First-principles data

rev-vdW-DF2 run on a 5-layer stack of H-MoTe2 in AbA CaC AbA CaC AbA stacking, sites lettered from the bottom, anions in capitals (remark: not checked against measurements) finished: change in average atomic-site electrostatic potential from layer 1 to layer 2 (numbered from the bottom up) = 62.7 mV, change in average atomic-site electrostatic potential from layer 2 to layer 3 (numbered from the bottom up) = -51.2 mV, change in average atomic-site electrostatic potential from layer 3 to layer 4 (numbered from the bottom up) = 51.2 mV, change in average atomic-site electrostatic potential from layer 4 to layer 5 (numbered from the bottom up) = -62.7 mV
transition-state theory on optB88-vdW//r2SCAN+rVV10 run on amorphous Al2O3 with 7.2 OH/nm², reaction O-H* + Hf(NMe2)4 → O-Hf(NMe2)3* + HNMe2 (Hf(NMe2)4 = tetrakis(dimethylamido)hafnium) at a full inhibitor layer of ethanol (bound by EtOH + OH* → C2H5O* + H2O; 5.4 per nm²), 1.11 nm² surface unit cell, gas-phase pressure of 10 Pa (remark: not checked against measurements; a surface atom is drawn up, over an unknown barrier; from a constrained structure, not a true saddle; one patch of a glass that a learned potential made; the slab has a lower form; the top may be a constrained point on the way into the layer; with estimated vibrations) finished: log₁₀ of the net reaction rate per surface site (s⁻¹) at 150 °C, side reactions ignored = -9.7, log₁₀ of the net reaction rate per surface site (s⁻¹) at 250 °C, side reactions ignored = -8.9, log₁₀ of the net reaction rate per surface site (s⁻¹) at 350 °C, side reactions ignored = -8.3
detailed balance with unit sticking on r2SCAN+rVV10//rev-vdW-DF2 run on Al(CH3CH(CH2)CH3)F2* on Al/Co-terminated CoAl(110) (remark: the same calculation in rev-vdW-DF2 missed its lab check on binding energies; the slab's lower magnetic state isn't used) finished: desorption rate constant at 200 °C, log10(k/s⁻¹) = -3.3, desorption rate constant at 300 °C, log10(k/s⁻¹) = 0.5, desorption rate constant at 400 °C, log10(k/s⁻¹) = 3.1
HSE06 run on H interstitial near the amorphous Al2O3/amorphous InGa3Zn2O8 interface, 1.9 Å from interface 1 in a-Al2O3, bonded to 1 O for q = +1 and to 1 Ga for q = -1 (remark: one site in one model; shallow levels aren't counted) finished: only stable charge state within the gap of amorphous InGa3Zn2O8 = 1 e